an isolated pair of neutral K and Pb atoms, lowest electronic state found, the interaction energy over the bare nuclei's repulsion | scalar-relativistic r2SCAN (remark: not checked against measurements; lacks spin-orbit coupling, which matters here) | φ(r = 2.8 Å): -0.000134
isolated neutral Be–K atom pair, screened-to-unscreened ratio of the internuclear potential, for the lowest state found | scalar-relativistic r2SCAN (remark: not checked against measurements) | φ(r = 1.3 Å): 0.0120 | φ(r = 1.4 Å): 0.00960 | φ(r = 1.5 Å): 0.00796 | φ(r = 1.6 Å): 0.00682 | φ(r = 1.8 Å): 0.00505 | φ(r = 2 Å): 0.00345
isolated neutral He–Lu atom pair, screened-to-unscreened ratio of the internuclear potential, for the lowest state found | scalar-relativistic r2SCAN (remark: not checked against measurements) | φ(r = 1.4 Å): 0.00306 | φ(r = 1.5 Å): 0.00220 | φ(r = 1.6 Å): 0.00160 | φ(r = 1.8 Å): 0.000905 | φ(r = 2 Å): 0.000583 | φ(r = 2.2 Å): 0.000422
isolated neutral He–Br atom pair, screened-to-unscreened ratio of the internuclear potential, for the lowest state found | scalar-relativistic r2SCAN (remark: not checked against measurements) | φ(r = 0.07 Å): 0.587 | φ(r = 0.1 Å): 0.491 | φ(r = 0.125 Å): 0.428 | φ(r = 0.15 Å): 0.373 | φ(r = 0.2 Å): 0.284 | φ(r = 0.25 Å): 0.221
isolated neutral Mg–Cd atom pair, screened-to-unscreened ratio of the internuclear potential, for the lowest state found | scalar-relativistic r2SCAN (remark: not checked against measurements) | φ(r = 3 Å): -1.61e-05
isolated neutral P–Hf atom pair, screened-to-unscreened ratio of the internuclear potential, for the lowest state found | scalar-relativistic r2SCAN (remark: not checked against measurements) | φ(r = 0.6 Å): 0.0319 | φ(r = 0.7 Å): 0.0218 | φ(r = 0.8 Å): 0.0155
isolated neutral Mo–Lu atom pair, screened-to-unscreened ratio of the internuclear potential, for the lowest state found | scalar-relativistic r2SCAN (remark: not checked against measurements) | φ(r = 0.35 Å): 0.0815 | φ(r = 0.4 Å): 0.0638 | φ(r = 0.45 Å): 0.0503 | φ(r = 0.5 Å): 0.0394 | φ(r = 0.6 Å): 0.0246 | φ(r = 0.7 Å): 0.0162
isolated neutral Br–Ir atom pair, screened-to-unscreened ratio of the internuclear potential, for the lowest state found | scalar-relativistic r2SCAN (remark: not checked against measurements; lacks spin-orbit coupling, which matters here) | φ(r = 1.8 Å): 3.48e-05 | φ(r = 2 Å): -0.000118 | φ(r = 2.2 Å): -0.000185
isolated neutral Ti–Rh atom pair, screened-to-unscreened ratio of the internuclear potential, for the lowest state found | scalar-relativistic r2SCAN (remark: not checked against measurements) | φ(r = 0.6 Å): 0.0401 | φ(r = 0.7 Å): 0.0261 | φ(r = 0.8 Å): 0.0168
isolated neutral Sr–Hf atom pair, screened-to-unscreened ratio of the internuclear potential, for the lowest state found | scalar-relativistic r2SCAN (remark: not checked against measurements) | φ(r = 0.8 Å): 0.0115 | φ(r = 0.9 Å): 0.00803 | φ(r = 1 Å): 0.00566
isolated neutral Si–Ag atom pair, screened-to-unscreened ratio of the internuclear potential, for the lowest state found | scalar-relativistic r2SCAN (remark: not checked against measurements) | φ(r = 1.1 Å): 0.00724 | φ(r = 1.2 Å): 0.00492 | φ(r = 1.3 Å): 0.00333 | φ(r = 1.4 Å): 0.00223 | φ(r = 1.5 Å): 0.00144 | φ(r = 1.6 Å): 0.000856
isolated La⁰–La⁰ atom pair, screened-to-unscreened ratio of the internuclear potential, for the lowest state found | scalar-relativistic r2SCAN (remark: not checked against measurements) | φ(r = 0.8 Å): 0.0133 | φ(r = 0.9 Å): 0.00949 | φ(r = 1 Å): 0.00697 | φ(r = 1.1 Å): 0.00525
isolated neutral Sc–Hg atom pair, screened-to-unscreened ratio of the internuclear potential, for the lowest state found | scalar-relativistic r2SCAN (remark: not checked against measurements) | φ(r = 0.3 Å): 0.118 | φ(r = 0.35 Å): 0.0922 | φ(r = 0.4 Å): 0.0725 | φ(r = 0.45 Å): 0.0576 | φ(r = 0.5 Å): 0.0465 | φ(r = 0.6 Å): 0.0314
isolated neutral O–Zr atom pair, screened-to-unscreened ratio of the internuclear potential, for the lowest state found | scalar-relativistic r2SCAN (remark: not checked against measurements; r2SCAN's free Zr atom has a configuration that isn't the lowest in CCSD(T)) | φ(r = 1.4 Å): -0.00120 | φ(r = 1.5 Å): -0.00207
isolated neutral Sc–Zn atom pair, screened-to-unscreened ratio of the internuclear potential, for the lowest state found | scalar-relativistic r2SCAN (remark: not checked against measurements) | φ(r = 0.5 Å): 0.0624 | φ(r = 0.6 Å): 0.0394 | φ(r = 0.7 Å): 0.0262 | φ(r = 0.8 Å): 0.0183 | φ(r = 0.9 Å): 0.0131 | φ(r = 1 Å): 0.00944
an isolated pair of neutral O and Co atoms, lowest electronic state found, the interaction energy over the bare nuclei's repulsion | scalar-relativistic r2SCAN (remark: not checked against measurements; r2SCAN's free Co atom has a configuration that isn't the lowest in CCSD(T)) | φ(r = 1.3 Å): -0.000631 | φ(r = 1.4 Å): -0.00155
isolated neutral Rb–In atom pair, screened-to-unscreened ratio of the internuclear potential, for the lowest state found | scalar-relativistic r2SCAN (remark: not checked against measurements) | φ(r = 0.3 Å): 0.123 | φ(r = 0.35 Å): 0.0983 | φ(r = 0.4 Å): 0.0791 | φ(r = 0.45 Å): 0.0627 | φ(r = 0.5 Å): 0.0507 | φ(r = 0.6 Å): 0.0348
isolated neutral Tc–Te atom pair, screened-to-unscreened ratio of the internuclear potential, for the lowest state found | scalar-relativistic r2SCAN (remark: not checked against measurements) | φ(r = 0.35 Å): 0.0937 | φ(r = 0.4 Å): 0.0737 | φ(r = 0.45 Å): 0.0597 | φ(r = 0.5 Å): 0.0494 | φ(r = 0.6 Å): 0.0340 | φ(r = 0.7 Å): 0.0228
an isolated pair of neutral B and Cr atoms, lowest electronic state found, the interaction energy over the bare nuclei's repulsion | scalar-relativistic r2SCAN (remark: not checked against measurements) | φ(r = 1.4 Å): 0.000908 | φ(r = 1.5 Å): 8.52e-05 | φ(r = 1.6 Å): -0.000491
an isolated pair of neutral Te and Pt atoms, lowest electronic state found, the interaction energy over the bare nuclei's repulsion | scalar-relativistic r2SCAN (remark: not checked against measurements) | φ(r = 0.4 Å): 0.0596 | φ(r = 0.45 Å): 0.0467 | φ(r = 0.5 Å): 0.0374 | φ(r = 0.6 Å): 0.0251 | φ(r = 0.7 Å): 0.0169 | φ(r = 0.8 Å): 0.0114
isolated neutral C–Na atom pair, screened-to-unscreened ratio of the internuclear potential, for the lowest state found | scalar-relativistic r2SCAN (remark: not checked against measurements) | φ(r = 1.3 Å): 0.00882 | φ(r = 1.4 Å): 0.00618 | φ(r = 1.5 Å): 0.00334 | φ(r = 1.6 Å): 0.000982 | φ(r = 1.8 Å): -0.00232 | φ(r = 2 Å): -0.00418
isolated neutral Li–Cd atom pair, screened-to-unscreened ratio of the internuclear potential, for the lowest state found | scalar-relativistic r2SCAN (remark: not checked against measurements) | φ(r = 0.8 Å): 0.0295 | φ(r = 0.9 Å): 0.0213 | φ(r = 1 Å): 0.0154 | φ(r = 1.1 Å): 0.0114 | φ(r = 1.2 Å): 0.00852 | φ(r = 1.3 Å): 0.00649
isolated neutral Co–Bi atom pair, screened-to-unscreened ratio of the internuclear potential, for the lowest state found | scalar-relativistic r2SCAN (remark: not checked against measurements) | φ(r = 0.8 Å): 0.0123 | φ(r = 0.9 Å): 0.00855
an isolated pair of neutral Co and Hf atoms, lowest electronic state found, the interaction energy over the bare nuclei's repulsion | scalar-relativistic r2SCAN (remark: not checked against measurements) | φ(r = 0.7 Å): 0.0169 | φ(r = 0.8 Å): 0.0106 | φ(r = 0.9 Å): 0.00676